First-principles data

crystal  space group  case  functional  result
CdSnO3  R32  +1.5% biaxial strain in the (0001) plane  DFT-PBEsol  strain perpendicular to the (0001) plane -1.436 %
CuIn4  I4/mmm  +1.5% uniaxial strain along [100]  DFT-PBE  mean density of states in a window of roughly ±0.2 eV centred on EF 0.397 states/eV per atom; E(ε) − E(0) 0.587 meV per atom; uniaxial tensile stress (negative in compression) 0.547 GPa